First-principles data

Ba2Sr2P2O [I4/mmm]
functional: r2SCAN+rVV10
rms displacement along one axis at 0 K (Ba): 0.044 Å
rms displacement along one axis at 0 K (Sr): 0.045 Å
rms displacement along one axis at 0 K (P): 0.058 Å
rms displacement along one axis at 0 K (O): 0.066 Å